tetragonal Fe₄Pt₃Ni [P4/mmm, #123], (110) facet, 7.5 Å film
functional: PBEsol
WF: 5.0 eV